Simulation summary

r²SCAN run on CsCl-type VRu, aluminum substitutional on vanadium, 1 of 16 replaced finished: substitutional energy = -1.92 eV
HSE run on 2H-InAs, chromium substitutional on indium, 1 of 18 replaced (remark: doubtful: the run may have ended in a false, metastable or unconverged electronic or spin state) finished: calculated energy gap between occupied and unoccupied states = 0.000 eV
r2SCAN+D3(BJ) run on 2H-WS2 in P63/mmc, Cd substituting for W, 1 in 8 finished: a = 3.233 Å, lattice parameter c = 12.29 Å, mean dopant–neighbour distance over the 6 closest atoms = 2.556 Å, ΔV/V (per-atom volumes) = 3.170 %
HSE run on Hf2TiNbN4 in R3m, no. 160, (11-20)-oriented surface, 7.8 Å thick layer finished: calculated VBM–CBM gap = 0.00 eV
r2SCAN+SOC run on CaPt2Au4 in I4/mmm, no. 139 finished: average DOS within approximately ±0.4 eV of the Fermi level = 0.426 states/eV per atom
MGGAC run on full-Heusler MnCo2Al, nickel substitutional on cobalt, Ni doping level: 25% finished: average DOS within approximately ±0.4 eV of the Fermi level = 0.465 states/eV per atom, spin polarization around the Fermi energy = 29.29 %, M_tot per cell = 9.092 Bohr magnetons, highest spin magnetic moment among all atomic sites = 3.242 Bohr magnetons
optPBE-vdW run on YNiSn in P-62m, no. 189, (10-10)-oriented surface, 6.2 Å thick layer (remark: doubtful: it includes the strain energy of another functional's geometry) finished: γ_surf = 1.41 J/m²
HISS run on CaSb2O4 in C2/m, sheet, 2 layers finished: CBM effective mass = 0.77 m_0
N12-SX run on Cs2MgSnTe4 in I-42m, no. 121, (100)-oriented surface, 13.6 Å thick layer finished: EA = 3.39 eV
r²SCAN run on Co2Pt2Cu3 in C2/m finished: cell volume per atom = 12.8 Å³ per atom
r²SCAN run on Mg3Ni2In2 in R-3m, no. 166, (10-11)-oriented surface, 11.5 Å thick layer finished: average DOS within approximately ±0.2 eV of the Fermi level = 0.445 states/eV per atom
SevenNet-l3i5 (machine-learned potential) run on YSc2Ti3Pt3 in Amm2 finished: cell volume per atom = 19.5 Å³ per atom
GGA-PBEsol run on FeCo3Al2 in P4/mmm, Ni substituting for Co (8-fold site), 1 in 12 finished: a = 2.831 Å, lattice parameter c = 8.437 Å, mean dopant–neighbour distance over the 8 closest atoms = 2.467 Å, ΔV/V (per-atom volumes) = 0.420 %
r²SCAN run on FePt3Ga in C2/c, no. 15 finished: a = 4.490 Å, b-axis length = 14.85 Å, lattice parameter c = 4.491 Å, mass density = 16.17 g cm⁻³, average distance from each atom to its closest neighbor = 2.606 Å, lattice parameter β (conventional cell) = 102.8 °
HSEsol run on Zn2SnGeAs4 in I-4, no. 82, (100)-oriented surface, 14.4 Å thick layer (remark: doubtful: it includes the strain energy of another functional's geometry) finished: γ_surf = 0.96 J/m²
r²SCAN run on Au3Sb2 in R-3m finished: average DOS within approximately ±0.4 eV of the Fermi level = 0.427 states/eV per atom